{"formula": "orthorhombic ordered PbS₀.₅Se₀.₅", "sg": "Pmmn, no. 59", "case": "at 1.5 GPa", "xc": "LDA", "remark": "doubtful: it includes the strain energy of another functional's geometry", "enthalpy relative to the P4/nmm phase [meV/atom]": -1.68}